{"formula": "HfZrNb2N4", "sg": "P-6m2", "xc": "HSE", "density of states within about 0.4 eV of the Fermi level [states/eV per atom]": 0.298}
{"formula": "LaRuNAs", "sg": "P4/nmm", "case": "neutral La vacancy, 32-atom supercell", "xc": "r²SCAN+D3(BJ)-ATM", "density of states within about 0.4 eV of the Fermi level [states/eV per atom]": 0.379}
{"formula": "cubic CaGeO3 perovskite", "xc": "rigid-ion Morse (force field)", "longitudinal speed of sound in a polycrystal [km/s]": 8.668, "transverse speed of sound in a polycrystal [km/s]": 4.955, "elastic Debye temperature [K]": 748.1, "experiment": "CaGeO3 (cubic): transverse speed of sound 4.59 km/s (polycrystal, sample density 4.87 g/cm3); CaGeO3 (perovskite, Pnma): longitudinal speed of sound 8.15 km/s (isotropic aggregate)"}
{"formula": "Mg3MnN3", "sg": "P3", "case": "neutral antisite Mn on the Mg sublattice, 42-atom supercell", "xc": "GGA-PBEsol", "calculated widest gap near the Fermi level [eV]": 0.467, "calculated gap between filled and empty levels [eV]": 0.467}
{"formula": "Cd6MgZnS8", "sg": "Pm", "xc": "PBE0", "calculated band gap [eV]": 3.09}
{"formula": "SrMg2PtGa", "case": "(100) surface slab, ~9 Å thick, outermost Ga replaced by In", "xc": "HISS", "density of states within about 0.2 eV of the Fermi level [states/eV per atom]": 0.457}
{"formula": "(100) HfZrMo surface", "sg": "I4mm", "case": "6.7 Å slab", "xc": "r²SCAN+SOC", "density of states within about 0.2 eV of the Fermi level [states/eV per atom]": 1.378}
{"formula": "Mg2NiO3", "sg": "P-3m1", "case": "neutral O vacancy (next to 3 Mg and 3 Ni), relative to the pure elements, supercell of 54 atoms", "xc": "r²SCAN+rVV10", "formation energy [eV]": 5.92}
{"formula": "Sc6Se2S3", "sg": "C2/m", "xc": "optB88-vdW", "density of states within about 0.4 eV of the Fermi level [states/eV per atom]": 0.564}
{"formula": "W2N3", "sg": "P63/mmc", "case": "Nb substituting for W, 1 in 16", "xc": "r²SCAN", "density of states within about 0.4 eV of the Fermi level [states/eV per atom]": 0.354}
{"formula": "HfZr2Fe", "sg": "Cmc2_1", "xc": "r²SCAN", "volume [Å³/atom]": 19.6}
{"formula": "ZrNbRuC", "sg": "P-6m2", "xc": "MACE-MPA-0 (machine-learned potential)", "shear modulus (Hill average) [GPa]": 64.35, "Young's modulus (Hill average) [GPa]": 174.1, "elastic constant C11 [GPa]": 297.5, "elastic constant C12 [GPa]": 127.9, "elastic constant C13 [GPa]": 151.3, "elastic constant C33 [GPa]": 327.4}
{"formula": "MoRuNi", "sg": "P2_1/m", "xc": "PET-OMat-S (machine-learned potential)", "volume [Å³/atom]": 13.4}
{"formula": "NiAl5", "sg": "I4/mcm", "case": "neutral antisite Al on the Ni sublattice, 48-atom simulation cell, Ni-rich chemical potentials", "xc": "DFT-LDA", "remark": "doubtful: it includes the strain energy of another functional's geometry", "formation energy [eV]": 2.77}
{"formula": "CaPb2Te3", "sg": "Immm", "case": "(010) surface, 9.6 Å film", "xc": "HSE", "mean distance to the nearest neighbour [Å]": 3.145, "distance between the film's outermost nuclei [Å]": 6.533, "shortest distance between two atoms [Å]": 3.092}
{"formula": "Sc2Pt4AlGe", "sg": "Amm2", "case": "neutral antisite Al on the Pt sublattice (next to 1 Al, 2 Ge, 4 Pt and 4 Sc), 24-atom supercell", "xc": "TM", "density of states within about 0.4 eV of the Fermi level [states/eV per atom]": 0.352}